When monoclinic TaNbN2 (space group C2/m) (under 3 GPa pressure) is calculated with DFT-r2SCAN, the d_max from Ta to its first coordination shell is 2.244 angstrom and the relative volume change is -0.933 %.

We ran DFT-PBE on orthorhombic TaNb5P6 (space group Imm2) (+2.4% (010) biaxial strain) and found that its d_max from Ta to its first coordination shell is 2.566 angstrom and its strain perpendicular to the (010) plane is -1.884 %.

We ran DFT-PBEsol on orthorhombic Ta3CN2 (space group Amm2) (+1.6% uniaxial deformation along [100]) and found that its d_max from Ta to its first coordination shell is 2.186 angstrom and its average strain perpendicular to the loading direction is -0.319 %.

When orthorhombic Mg2ScTa (space group Pmm2) (-1% (001) biaxial strain) is calculated with DFT-PBEsol, the d_max from Ta to its first coordination shell is 3.135 angstrom and the strain perpendicular to the (001) plane is 1.326 %.

We ran PBE+D3(BJ) on TaMo3S5Te3 (space group Pm) (-1.2% biaxial strain in the (001) plane) and found that its d_max from Ta to its first coordination shell is 2.393 angstrom and its strain perpendicular to the (001) plane is 0.555 %.

We ran DFT-PBEsol on TaNi3Cu3Ga (space group Pmmm) (at 4 GPa) and found that its d_max from Ta to its first coordination shell is 2.646 angstrom and its relative volume change is -1.941 %.

When M'-LuTaO4 (space group P2/c) (+1% uniaxial strain along [010]) is calculated with DFT-r2SCAN, the d_max from Ta to its first coordination shell is 2.197 angstrom and the average strain perpendicular to the loading direction is -0.172 %.

We ran DFT-r2SCAN on orthorhombic TaW4Nb3 (space group Cmmm) and found that its d_max from Ta to its first coordination shell is 3.314 angstrom.

We ran DFT-r2SCAN on orthorhombic TaNb2N3 (space group Immm) (under 4 GPa pressure) and found that its d_max from Ta to its first coordination shell is 2.193 angstrom and its relative volume change is -1.237 %.

We ran DFT (LDA) on orthorhombic Li2ScTa (space group Pmm2) (+0.75% uniaxial deformation along [100]) and found that its d_max from Ta to its first coordination shell is 3.085 angstrom and its average strain perpendicular to the loading direction is -0.226 %.

When TaWRu2 (space group Pmmm) (at 10 GPa) is calculated with DFT-PBEsol, the d_max from Ta to its first coordination shell is 2.854 angstrom and the relative volume change is -3.100 %.

We ran r2SCAN+D3(BJ) on orthorhombic TaNbW2Se8 (space group Pmm2) and found that its d_max from Ta to its first coordination shell is 2.583 angstrom.